Calculated properties

Nb2MoSi2 [P4/mbm, no. 127], substitutional Ta on the Mo site, 1 in 6 by PBEsol -> substitutional energy -0.4 eV
Mo2CrS2Se4 [P3m1, no. 156], substitutional Sb on the Se site (site 2 of 4), 1 in 16 by r²SCAN+rVV10 (remark: doubtful: the moment doesn't fit the electron count, so bands are partly filled on this k-mesh) -> total spin moment per cell 7.125 Bohr magnetons, largest on-site spin moment 2.392 Bohr magnetons
Ba2SbSnP [P21/m, no. 11], (100) face, 7.4 Å film by TM -> valence band maximum below the vacuum level 2.9 eV
ordered Rb2S0.5Se0.5 [R-3m, no. 166] by PBEsol+D3(BJ) (remark: doubtful: it includes the strain energy of another functional's geometry) -> formation energy -1.1 eV atom⁻¹
YW4O12 [I4/mmm], neutral H interstitial, 34-atom cell by r2SCAN (remark: doubtful: a missing or small moment may come from starting with too little spin, or none) -> density of states N(E) averaged over approximately EF ± 0.4 eV 0.257 states/eV per atom
Zn3HgSSe3 [Pm, no. 6] by PBEsol -> bulk modulus 63 GPa
HfZr5Ru4 [P4/mmm] by r2SCAN -> formation energy -0.6 eV atom⁻¹
Ag2TlInS4 [I-4] by BEEF-vdW -> bulk modulus 44 GPa
Ba2OsInO6 [Fm-3m, no. 225], neutral Ba-on-In antisite defect, 40-atom cell by r2SCAN (remark: not the ground state) -> total spin moment per cell 11 Bohr magnetons, largest on-site spin moment 1.580 Bohr magnetons
Ti4Ga2Sn5Ge [Cm, no. 8] by r2SCAN -> volume 19 Å3/atom
HfTeSe4, substitutional Y on the Hf site in a sheet, 16.7% Y by TASK (remark: doubtful) -> WF 6.1 eV
PtAg [P4/nmm, no. 129], (110) face, 3.9 Å film by r2SCAN (remark: doubtful) -> density of states N(E) averaged over approximately EF ± 0.2 eV 1.019 states/eV per atom
RbFeS2 [Immm, no. 71], substitutional Mn on the Fe site, 1 in 8 by r2SCAN -> substitutional energy -0.3 eV
CuCNS [P63mc, no. 186], substitutional Ca on the Cu site, 1 in 8 by r2SCAN (remark: doubtful) -> total spin moment per cell 0.290 Bohr magnetons, largest on-site spin moment 0.008 Bohr magnetons
LaPtBN [P4/nmm] by PBEsol -> bulk modulus 185 GPa
Ti2NiAs [P-1, no. 2], substitutional P on the As site, 1 in 8 by PBEsol (remark: doubtful: it relaxed to a cell whose proportions differ from the given one's by over 8%) -> density of states N(E) averaged over approximately EF ± 0.4 eV 0.854 states/eV per atom
Ti2IrRhNi2Al2 [P-4m2, no. 115], neutral Al vacancy, 32-atom cell by r2SCAN -> average outward relaxation of the first-neighbor shell around the defect 0.008 Å, largest displacement of a host atom 0.061 Å
Ca2Pb4Te2Se3S [Pmmm] by PET-OMat-S (machine-learned potential) -> volume 30 Å3/atom
Na2TiNi2S4 [C2/m, no. 12] by HSE06 (remark: doubtful: it includes the strain energy of another functional's geometry) -> formation energy -1.0 eV atom⁻¹
KAg3CdC6N6 [P312, no. 149], neutral interstitial H, 34-atom cell by PBE0 -> computed energy gap between occupied and unoccupied states 2.261 eV, total spin moment per cell 1 Bohr magnetons, largest on-site spin moment 0.362 Bohr magnetons
LaGa2 [Fd-3m], Pb substituting for Ga, 6.25% Pb by MS-PBEl -> density of states N(E) averaged over approximately EF ± 0.4 eV 0.578 states/eV per atom
BaLaNiBiO6 [Cm, no. 8] by r2SCAN -> computed energy gap between occupied and unoccupied states 0.099 eV
Pd8Al2Sb [C2/m, no. 12] by r2SCAN -> minimum nearest-neighbour distance 2.471 Å
La2ScAg [P4mm, no. 99] by WC -> density of states N(E) averaged over approximately EF ± 0.2 eV 1.459 states/eV per atom, average vF 2.638 10⁵ m/s
PtPd3Te8 [P-3m1, no. 164] by HSE12 -> density of states N(E) averaged over approximately EF ± 0.4 eV 0.330 states/eV per atom
Ta6FeGa2 [P-62m, no. 189] by r2SCAN -> crystallographic density Dx 14.36 g cm⁻³, average nearest-neighbour interatomic distance 2.611 Å, lattice parameter a 7.205 Å, unit-cell edge length c 3.294 Å, mean Ga–neighbor distance (9 nearest neighbors) 2.737 Å
In3Al3N4P2 [P1], neutral Al vacancy (site 2 of 3), 24-atom cell, from the pure elements by optB88-vdW (remark: doubtful: it includes the strain energy of another functional's geometry) -> ΔEf 3.2 eV
SrAg2Al2 [P4/nmm, no. 129], (110) face, 4.4 Å film by r2SCAN -> E_surf 0.9 J m-2
Mg6ZnGa [Amm2, no. 38], substitutional Cd on the Ga site, 1 in 8 by PBEsol (remark: doubtful) -> substitutional energy -0.1 eV
CaLa5S8 [I-4], neutral S interstitial, 28-atom cell, from the pure elements by r2SCAN -> ΔEf 0.4 eV
MgSbSe2I [C2/m, no. 12], (100) face, 19.8 Å film by HSEsol -> computed smallest direct gap 1.516 eV
BaIrSbO6 [P312, no. 149], (11-20) face, 10.6 Å film by r²SCAN+D3(BJ) -> net magnetic moment μ 0.1 μB/atom